Simulation summary

[HSE06 ΔSCF on r²SCAN geometries] sapphire (alumina), N_O center, charge +3, atom: Al with 5 O at 1.77 to 2.02 Å and 1 N at 2.09 Å, 2.1 Å from the defect (remark: such values missed their lab check, which had only other elements): Al 2p core-level shift relative to the perfect crystal = 1.62 eV
[PBEsol ΔSCF on r²SCAN geometries] wurtzite aluminum nitride, P_Al center, charge +2, atom: Al with 4 N at 1.86 to 2.01 Å, 3.1 Å from the defect (remark: such values missed their lab check, which had only other elements): Al 2p core-level shift relative to the perfect crystal = 1.20 eV